Computed values

Within a mean-field microkinetic model on rev-vdW-DF2 (worse than guessing on published processes), the thermal ALD recipe for CoSi$_{2}$ on CoSi$_{2}$(110) (Co/Si termination, pulse 1: CpCo(CO)2, pulse 2: SiH$_{3}$CH$_{3}$) (doses: 10 Pa for 2 s then 100 Pa for 10 s, with 5 s purges) (remark: this model missed its lab check; the precursor already loosens a ligand as it lands; the model has no sink for the precursor's carbon, so any that stays limits growth; no growth of CoSi2, with solid C favoured; that may be false, as this functional puts deposition too far uphill) is found to have a net Co deposition per ALD cycle at 100 °C of 0.00 atoms/nm², a net Si deposition per ALD cycle at 100 °C of 0.00 atoms/nm², a net Co deposition per ALD cycle at 200 °C of 0.00 atoms/nm², a net Si deposition per ALD cycle at 200 °C of 0.00 atoms/nm², a net Co deposition per ALD cycle at 300 °C of 0.00 atoms/nm² and a net Si deposition per ALD cycle at 300 °C of 0.00 atoms/nm².